First-principles data

LaNi2GaP in P4/nmm
functional: r²SCAN
ε″ (interband, 0.5 eV): 75
ε″ (interband, 0.75 eV): 34
ε″ (interband, 1 eV): 21
ε″ (interband, 1.25 eV): 14
ε″ (interband, 1.5 eV): 14
ε″ (interband, 2 eV): 12

Ba4Au in Cm
functional: r²SCAN
E_f: -0.32 eV/atom

BaPdAs2 in Cmcm
functional: r²SCAN
spectral extent of optical hyperbolicity: 0.00 eV
mean imaginary dielectric constant ε₂ due to interband transitions at wavelengths of 800 to 2500 nm: 24

U2Co21B6 in Fm-3m
functional: r²SCAN
unscreened Drude plasma energy: 2.20 eV
lowest volume plasmon energy Ep: 12.18 eV
−ε1/ε2 at 633 nm: 0.09
total solar absorptance of an opaque surface: 38 %
fraction of daylight transmitted by a 10-nm-thick film: 19 %
mean imaginary dielectric constant ε₂ due to interband transitions at wavelengths of 800 to 2500 nm: 53

monoclinic LaRhTiO₆ in C2
functional: r²SCAN
per-atom electron population of the occupied Ti(3d) states: 2.0
occupied Ti 3d band center relative to the valence band maximum: -3.48 eV
per-atom electron population of the occupied O(2p) states: 4.8
occupied O 2p band center relative to the valence band maximum: -2.90 eV

monoclinic CaScAg₆ in C2/m
functional: r²SCAN
volume-normalised absorption cross-section of a small spherical particle in water over 400–700 nm: 25 μm²/μm³
volume-normalised absorption cross-section of a small spherical particle in water over 700–1350 nm: 6.0 μm²/μm³

monoclinic In₂ThCl₆ in P2₁/c
functional: r2SCAN+rVV10 shifted to the HSE06 gap
long-wavelength index of refraction: 1.93
high-frequency dielectric constant ε∞: 3.72
refractive index at 589 nm: 1.99
birefringence Δn at long wavelengths: 0.009
Δn at 589 nm: 0.011
constringence: 21

cubic Na₆VF₈ in Fm3̄m
functional: r2SCAN+U shifted to the HSE06 gap
long-wavelength index of refraction: 1.36
high-frequency dielectric constant ε∞: 1.86
refractive index at 589 nm: 1.37
constringence: 85
threshold energy for direct absorption of 1 per micrometer: 7.69 eV
calculated energy difference ΔE (absorption onset minus band gap): 4.56 eV

monoclinic Zn₂Ga₃Al₄ in C2/m
functional: r²SCAN
Vzz(Zn): -0.71 ×10²¹ V/m²
η of the EFG at Zn: 0.80
unsigned quadrupole coupling constant (QCC) of Zn: 2.10 MHz
frequency of the uppermost Zn NQR line: 0.575 MHz

orthorhombic TaNb₅Ru₆ in Immm
functional: r²SCAN
second-order elastic constant C11: 358 GPa
second-order elastic constant C12: 176 GPa
second-order elastic constant C13: 206 GPa
second-order elastic constant C22: 388 GPa
second-order elastic constant C23: 201 GPa
second-order elastic constant C33: 342 GPa

tetragonal Fr₃RbTe₂ in P4̄m2
functional: HSE06
calculated Eg (direct): 2.22 eV
calculated band-gap energy (incl. SOC): 2.07 eV
calculated spin-orbit-corrected direct band-gap energy: 2.10 eV

orthorhombic Y₂RuIrGa₄ in Amm2, Mössbauer hyperfine parameters of 193Ir
functional: r²SCAN
Ir isomer shift relative to Ir metal: 0.53 mm/s

tetragonal FeRu₂Al₃ in P4/mmm
functional: r²SCAN
real dielectric function ε1(633 nm): 1.2
imaginary permittivity ε″ at 633 nm: 17

tetragonal Rh₂MoIn in P4/mmm
functional: r²SCAN
ε″ (interband, 0.5 eV): 36
ε″ (interband, 0.75 eV): 40
ε″ (interband, 1 eV): 43
ε″ (interband, 1.25 eV): 45
ε″ (interband, 1.5 eV): 41
ε″ (interband, 2 eV): 30

monoclinic CaAg(SeO₄)₂ in C2/m
functional: r²SCAN
energy separation to the next valence band of the same spin: 0.05 eV

monoclinic Li₂Ti₆O₁₃ in C2/m
functional: r²SCAN
mean Bader charge on lithium atoms: 0.91 e
mean Bader charge on titanium atoms: 2.34 e
mean Bader charge on oxygen atoms: -1.22 e

tetragonal RbInTe₂ in I4/mcm
functional: r2SCAN+rVV10
in-plane electron effective mass m*ab: 0.35 m_e
electron effective mass along c: 0.28 m_e

tetragonal Co₃Ni₁₂Ga in P4/mmm
functional: r²SCAN
cell volume per atom: 10.7 A^3/atom

triclinic CuTa₂F₁₂ in P1̄
functional: r2SCAN+U+rVV10
saturation magnetisation μ_0M_s: 0.060 T

Mo2Mn5SiB2 in P4/mbm
functional: r²SCAN
mean Bader charge on molybdenum atoms: 0.51 e
mean Bader charge on manganese atoms: 0.30 e
mean Bader charge on silicon atoms: -0.50 e
mean Bader charge on boron atoms: -1.00 e

orthorhombic KMn₄(PO₄)₃ in Pnma
functional: r2SCAN+U
energy separation to the next valence band of the same spin: 0.02 eV

monoclinic NaGd(SO₄)₂ in P2₁/m
functional: r²SCAN
E_f: -2.22 eV/atom

monoclinic C₆O₂F₄ in P2₁/c
functional: r2SCAN+rVV10 shifted to the HSE06 gap
long-wavelength index of refraction: 1.85
high-frequency dielectric constant ε∞: 3.42
refractive index at 589 nm: 1.99
birefringence Δn at long wavelengths: 0.517
Δn at 589 nm: 0.721
constringence: 5.7

Rb2Cd2Te2S in C2/m
functional: r2SCAN+rVV10
E_f: -0.97 eV/atom

NaCl-type NpTe
functional: r2SCAN+rVV10
calculated electronic band gap: 0.00 eV

B33 ZrNi in Cmcm
functional: r²SCAN
plasma energy ħω_p: 3.69 eV
vF,rms: 4.25 ×10⁵ m/s
product of resistivity and mean free path: 16.0 ×10⁻¹⁶ Ω m²
lowest Drude plasma frequency: 3.30 eV
ħω_p (max): 4.18 eV
electrical resistivity times electron mean free path (ρ·λ) for transport along the best axis: 12.5 ×10⁻¹⁶ Ω m²

orthorhombic BiMg₂CrO₆ in Cmcm
functional: r2SCAN+U shifted to the HSE06 gap
long-wavelength index of refraction: 1.98
high-frequency dielectric constant ε∞: 3.94
refractive index at 589 nm: 2.09
birefringence Δn at long wavelengths: 0.080
Δn at 589 nm: 0.184
threshold energy for direct absorption of 1 per micrometer: 2.12 eV

beta-Zr₂N₂S
functional: r²SCAN
B0: 171 GPa

monoclinic Ta₂RhIrGe₂ in Pm
functional: r²SCAN
VB1–VB2 splitting: 0.00 eV

orthorhombic Li₄CrO₄ in Cmcm
functional: r2SCAN+U
E_f: -2.16 eV/atom

hexagonal Sc₃IrGa₅ in P6̄2m
functional: r²SCAN
B0: 110 GPa

orthorhombic Ti₆Pd₅Pt in Immm
functional: r²SCAN
per-atom electron population of the occupied Ti(3d) states: 2.8
Ti 3d-band center vs. EF (occupied states): -1.87 eV
per-atom electron population of the occupied Pd(4d) states: 9.2
Pd 4d-band center vs. EF (occupied states): -3.85 eV
per-atom electron population of the occupied Pt(5d) states: 8.9
Pt 5d-band center vs. EF (occupied states): -4.17 eV